DFT results

1. m-hafnium dioxide, Al_Hf–Nb_Hf center, charge -1, spin 1/2, about C1 symmetry, nucleus: Nb with 7 O at 2.02 to 2.25 Å, part of the defect and with the most spin: DD-PBE0 on HSE06 geometries (remark: not checked against measurements) ⁹³Nb quadrupolar coupling constant (C_Q) 113 MHz